Q: What does r²SCAN give for SrNiH3 in Pm-3m?
A: The first-stage gravimetric H₂ release capacity is 0.68 %.

Q: What does r²SCAN give for barium tetrahydroaluminate in P4/mnc, No. 128?
A: The first-stage gravimetric H₂ release capacity is 1.52 %.

Q: What does r²SCAN give for K6MgH8 in Fm-3m?
A: The first-stage gravimetric H₂ release capacity is 1.51 %.

Q: What does r²SCAN give for Ba1 H3 Ni1 in P6₃/mmc, No. 194?
A: The first-stage gravimetric H₂ release capacity is 0.51 %.